| compound | space group | case | method | E_surf [J/m2] |
|---|---|---|---|---|
| Y2ThSi12O4(10-17) surface | R-3m | - | DFT-r2SCAN | 1.38 |
| TaNiB2(001) surface | Pnma | spin-restricted | DFT-r2SCAN | 2.95 |
| CaPt2Si2(100) surface | I4/mmm | - | DFT-r2SCAN | 1.08 |
| orthorhombic Sr2Si(011) surface | - | - | DFT-r2SCAN | 0.64 |
| Dy9S8F11(141) surface | Imm2 | - | r²SCAN+rVV10 | 1.04 |
| Na4Al2TaNbO10(10-1) surface | Pm | - | DFT-r2SCAN | 1.18 |
| CoNi8 | I4/mmm | (211) surface | DFT-r2SCAN | 2.51 |
| Ga2SbAs(110) surface | Pmn21 | - | r²SCAN+rVV10 | 0.60 |